Calculated properties

When Tl4RaSe7 (space group Pc) is calculated with r2SCAN+rVV10, the ΔHf is -0.57 eV per atom.
Experimentally, Sb2Se3 (Pnma) has a formation enthalpy of -128.7 kJ/mol (298.15 K). We ran r2SCAN+rVV10 on rhombohedral antimony triselenide (space group R3̄m) and found that its ΔHf is -0.27 eV per atom.
Experimentally, MoO3 (orthorhombic, Pnma) has a formation enthalpy of -745 kJ/mol (298 K). When MoO3 (space group P63/mcm) is calculated with r2SCAN+U, the ΔHf is -1.88 eV per atom.
When orthorhombic Ti₃Sn is calculated with DFT (r2SCAN), the ΔHf is -0.34 eV per atom.